First-principles data

* SiO2 on (111) silicon, O atom (bonded to 2 Si at 1.62 to 1.67 Å with an angle of 137°; 3.2 Å from the defect's centre; 0.8 Å into the amorphous SiO2 from the interface) at interstitial H (charge -1; 2.4 Å into the amorphous SiO2 from the interface) in a stack: HSE (remark: one small model of the interface; a bond of the stack has broken) intrinsic-atomic-orbital (IAO) charge of O (ground state) -0.90 e
* HfO2/SiO2 gate stack on Si(001), O atom (bonded to 1 Si at 1.67 Å and 2 Hf at 2.11 to 2.27 Å; 4.7 Å from the defect's centre; 0.4 Å into the amorphous SiO2 from the SiO2/HfO2 interface nearest the channel's upper face) at an O vacancy (charge +2; 0.5 Å into the amorphous SiO2 from the SiO2/HfO2 interface nearest the channel's upper face) in a stack: HSE (remark: one small model of the interface; includes a wider rearrangement of the stack; the defect has rebonded away from its first site) intrinsic-atomic-orbital (IAO) charge of O (ground state) -0.86 e